Computed values

Ni2Co4V (P1, triclinic) | r2SCAN meta-GGA | volume per atom 10.9 Å³/atom
ZrU2Li3S6 (C2/m, monoclinic) | r2SCAN meta-GGA | volume per atom 19.9 Å³/atom
Cu5Sc4Y (P4/mmm, tetragonal) | r2SCAN meta-GGA | volume per atom 17.6 Å³/atom
NiAs-type nickel bismuthide | r2SCAN meta-GGA | volume per atom 19.2 Å³/atom
Tl2Cu3Br8 (C2/m) | r2SCAN+rVV10 | volume per atom 28.9 Å³/atom
LaLiF4 (I4_1/a, tetragonal) | r2SCAN meta-GGA | volume per atom 13.7 Å³/atom
Sn2Ni5Y (Immm, orthorhombic) | r2SCAN meta-GGA | volume per atom 15.8 Å³/atom
CuAc2O4 (I4/mmm, tetragonal) | r2SCAN meta-GGA | volume per atom 14.6 Å³/atom
Na3LiPu2O6 (C2/m) | r2SCAN meta-GGA | volume per atom 13.5 Å³/atom
YP2 (P21/c) | r2SCAN meta-GGA | volume per atom 19.8 Å³/atom
NTe2O7 (Pnma, orthorhombic) | r2SCAN+rVV10 | volume per atom 14.4 Å³/atom
C8H10O8P2U (P2_1/c, monoclinic) | r2SCAN+rVV10 | volume per atom 10.7 Å³/atom
Ti2InBr8 (C2/m, monoclinic) | r2SCAN+U+rVV10 | volume per atom 34.6 Å³/atom
AlOs2Sc3 (P4/mmm, tetragonal) | r2SCAN meta-GGA | volume per atom 17.4 Å³/atom
Sr2ThZrN4 (P2/m) | r2SCAN meta-GGA | volume per atom 16.4 Å³/atom
AlAgTl2F6 (Fm-3m, cubic) | r2SCAN meta-GGA | volume per atom 15.3 Å³/atom
Ba2SiS8O28 (P2_1/c, monoclinic) | r2SCAN meta-GGA | volume per atom 15.9 Å³/atom
Ru2VP (Cmcm, orthorhombic) | r2SCAN meta-GGA | volume per atom 13.1 Å³/atom
BeTlKI4 (P2_1/m, monoclinic) | r2SCAN+rVV10 | volume per atom 37.0 Å³/atom
MnU3Sb5 (P6_3/mcm, hexagonal) | r2SCAN meta-GGA | volume per atom 25.7 Å³/atom
Ga4Sc5 (C2/m, monoclinic) | r2SCAN meta-GGA | volume per atom 20.4 Å³/atom
Ga2La5Ge5 (C2/m, monoclinic) | r2SCAN meta-GGA | volume per atom 25.5 Å³/atom
Na2I3Br6 (C2/c) | r2SCAN+rVV10 | volume per atom 34.3 Å³/atom
WTeBr9 (P21/m) | r2SCAN+U+rVV10 | volume per atom 32.3 Å³/atom